hybrid DFT (HSE06) gives a nearest-neighbor Fe$_{\mathrm{i}}$–B$_{\mathrm{Si}}$ pair in diamond cubic silicon [Fd$\bar{3}$m, cubic] (charge +1, spin 2, about Cs symmetry, nucleus: Si with 4 Si at 2.36 to 2.42 Å and 1 Fe at 2.74 Å, 2.74 Å from the atom with the most spin) (remark: the isotropic part lacks core polarization) a ²⁹Si isotropic hf coupling (A$_{xx}$ + A$_{yy}$ + A$_{zz}$)/3 of -7.48 MHz and a b(²⁹Si) (A∥ = a + 2b) of -1.35 MHz.